Simulation summary

* amorphous-phase InGaZnO4, Zn atom (bonded to 4 O; 3.78 Å from the defect) at an O vacancy (charge +2; the missing O was bonded to 1 Ga and 3 Zn; nearest metals Zn at 2.1 Å, Zn at 2.6 Å, Zn at 2.7 Å, Ga at 2.9 Å and In at 3.5 Å): LAK on r2SCAN geometries (remark: such values missed their lab check; a learned potential made the glass) quadrupole coupling C_Q of ⁶⁷Zn 31.1 MHz